The N–N complex (NO–NO) in monoclinic InGaZnO$_4$ (#10) (Ga and Zn ordered in rows, charge +3, spin 1/2, on the O site with 2 Ga and 2 Zn at a mean 1.99 Å and the O site with 1 Ga and 3 In at a mean 2.15 Å, about Cs symmetry, nucleus: Zn with 3 O at 1.92 to 1.94 Å, 3.22 Å from the atom with the most spin, mean of 2 alike) was studied in PBEsol on HSE06 geometries (remark: the isotropic part lacks core polarization), where its a$_{iso}$(⁶⁷Zn) equals 10.8 MHz and its b(⁶⁷Zn) (hyperfine convention A∥ = a + 2b) equals 1.51 MHz.
The N–Zn complex (N$_{\mathrm{O}}$–Zn$_{\mathrm{i}}$) in B4 ZnO (charge +2, spin 1/2, about C1 symmetry, nucleus: Zn with 3 O at 1.85 to 2.20 Å, 1 N at 1.97 Å and 2 Zn at 2.48 to 2.67 Å, 1.97 Å from the atom with the most spin) was studied in HSE06 (remark: the isotropic part lacks core polarization), where its a$_{iso}$(⁶⁷Zn) equals -22.4 MHz and its b(⁶⁷Zn) (hyperfine convention A∥ = a + 2b) equals -1.79 MHz.
The Zn–H complex (Zn$_{\mathrm{Si}}$–H$_{\mathrm{i}}$) in diamond cubic Si (#227) (charge 0, spin 1/2, about C1 symmetry, nucleus: Zn with 1 H at 1.75 Å and 3 Si at 2.33 to 2.39 Å, part of the defect, 2.39 Å from the atom with the most spin) was studied in PBEsol on HSE06 geometries (remark: probably depends on the cell's size; the isotropic part lacks core polarization), where its a$_{iso}$(⁶⁷Zn) equals -5.68 MHz and its b(⁶⁷Zn) (hyperfine convention A∥ = a + 2b) equals 6.88 MHz.
A Zn substitutional on Si (ZnSi) in orthorhombic Si$_2$N$_2$O (#36) (charge 0, spin 1, about C1 symmetry, nucleus: Zn with 1 O at 1.82 Å and 3 N at 1.92 to 1.99 Å, part of the defect, 1.95 Å from the atom with the most spin) was studied in DD-PBE0 on HSE06 geometries (remark: the isotropic part lacks core polarization), where its a$_{iso}$(⁶⁷Zn) equals -19.1 MHz and its b(⁶⁷Zn) (hyperfine convention A∥ = a + 2b) equals 1.29 MHz.
Within r2SCAN on HSE06 geometries, a Zn substitutional on Ga (ZnGa) in wurtzite GaN (charge 0, spin 1/2, about Cs symmetry, nucleus: Zn with 4 N at 1.98 to 2.15 Å, part of the defect, 2.15 Å from the atom with the most spin) (remark: the isotropic part lacks core polarization) is found to have an a$_{iso}$(⁶⁷Zn) of -28.3 MHz and a b(⁶⁷Zn) (hyperfine convention A∥ = a + 2b) of 5.48 MHz.